compound, symmetry, functional, result
Cu2HgS2, "C2, no. 5", DFT-HSE06, theoretical E_gap 1.4 eV
F6Mg2Zn, "I41/amd, no. 141", DFT-PBE, crystallographic density D_x 3.25 g/cm³; signed distance to the hull of all other phases (positive above) 24 meV per atom; E_coh 4.32 eV per atom